Simulation summary

Crystal & Space group & System & Method & Remark & DOS near E$_{F}$ (about ±0.4 eV) [states/eV per atom] \\
\hline
orthorhombic K$_{2}$Ga$_{2}$O$_{2}$TeS & No. 25 & 3:3 superlattice & r2SCAN meta-GGA & doubtful: the k-mesh, or the interpolation on it, may be too coarse & 0.146 \\